Simulation summary

r2SCAN run on CaNiZnSi2 (space group I-4m2, #119) finished: nickel 3d occupation number per atom = 9.0, occupied Ni 3d band centre relative to EF = -1.88 eV, zinc 3d occupation number per atom = 9.9, occupied Zn 3d band centre relative to EF = -7.84 eV, silicon 3p occupation number per atom = 3.6, occupied Si 3p band centre relative to EF = -3.27 eV
r²SCAN+rVV10 run on Ta2PtS5 (space group Cmcm) finished: platinum 5d occupation number per atom = 8.6, occupied Pt 5d band centre relative to EF = -4.26 eV, tantalum 5d occupation number per atom = 3.7, sulfur 3p occupation number per atom = 4.4, occupied S 3p band centre relative to EF = -3.93 eV